Simulation summary

1. a free-standing (001) film of 6 cation layers cut from tetragonal (P42/nmc) HfO2, indexed on a 3.6 × 3.6 × 5.2 Å cell, with 1 H2O taken up on each face per 25 Å² cell: LDA on r²SCAN+rVV10 geometries (remark: not checked against measurements; the film left that phase as it relaxed, and what it became depends on the search; sensitive to the arrangement of H) magnitude of the difference between its faces' vacuum levels 0.00 eV
2. freestanding (111)-oriented film of cubic ZrO2 (P-43m, 5 cation layers thick), with 2 H2O taken up on each face per 45 Å² cell: LDA on r²SCAN+rVV10 geometries (remark: not checked against measurements; the film left that phase as it relaxed, and what it became depends on the search; sensitive to the arrangement of H) magnitude of the difference between its faces' vacuum levels 0.18 eV